First-principles data

- FeTi2V3 in R-3m, No. 166: GGA-PBEsol B0 185 GPa